Crystal & Space group & Method & Remark & Mean electron effective mass [electron masses] \\
\hline
ordered Cd0.625Hg0.375S & P3m1, #156 & PBEsol & doubtful: the gap is so narrow that the bands may be inverted & 0.05 \\
AgMg2InO4 (silver magnesium indium oxide) & I-42m, #121 & r2SCAN & - & 0.26 \\
Cu2TlAlSeS3 & P1 & r2SCAN & doubtful: the gap is so narrow that the bands may be inverted & 0.09 \\
Ba2Sn3O8 & C2/m & r2SCAN & - & 0.38 \\
ordered Ga0.625In0.375N & P3m1, #156 & r2SCAN & - & 0.11 \\
AgHg2ScSe3S & Cm, #8 & HSE06 & - & 0.23 \\
Ra4As3PH4 & R3m, #160 & TM & - & 0.47 \\
MgGeN2O8 & C2/m, #12 & MVS & - & 0.51 \\
Cs2CaSe2 (cesium calcium selenide) & Ibam, #72 & LDA & - & 0.28 \\
BaSrCa2Sb2O & I4mm, #107 & PBEsol & - & 0.14 \\
ordered In0.5Al0.5BN2 & I-4, #82 & r2SCAN & - & 0.74 \\
ordered MgS0.25Se0.25Te0.5 & R3m, #160 & PBEsol & - & 0.20 \\
ordered In0.4Al0.2Ga0.4P0.8As0.2 & Cm, #8 & PBEsol & - & 0.09 \\
Sr5Se3STe & Cm & BEEF-vdW & doubtful & 0.42 \\
SiGe5 & P63mc, #186 & TASK & doubtful & 0.13 \\
ordered In0.4Sc0.2Al0.4N & R3m, #160 & r2SCAN & - & 0.22 \\
Ba4SSe3 & Pmmm & PBEsol & doubtful & 0.40 \\
SrCa2NSb & P4/mmm, #123 & GLLB-SC & - & 0.24 \\
ordered AlP0.75As0.25 & I-42m, #121 & r2SCAN & - & 0.31 \\
Zn2OS & I-42d, #122 & r2SCAN & - & 0.18 \\
Cu2AlBSe4 & I-4 & LDA & - & 0.14 \\
CaHAs & Pnma & TASK & doubtful & 0.82 \\
AgCuCdGeSeS3 & P1, #1 & HSE06 & - & 0.16 \\
MgZn5S6 & Pmm2 & PBEsol & - & 0.18 \\
B4P2AsSb & P-4m2, #115 & r2SCAN & - & 0.30 \\
AgCuCdGeS4 & I-4, #82 & r2SCAN & - & 0.14 \\
CsNO2 & Cm, #8 & LDA & doubtful & 5.36 \\
Cs2MgC2O6 & R-3m & optB88-vdW & doubtful: it relaxed to a cell whose proportions differ from the given one's by over 8% & 1.12 \\
Cd2Al2Se5 & P-3m1 & TM & - & 0.16 \\
GaNbO4 & F-43m & optB88-vdW & - & 2.75 \\
NaTlS & P3m1 & PBEsol & - & 0.22 \\
Cu2CdSiS3Se & Cm, #8 & r²SCAN+rVV10 & - & 0.19 \\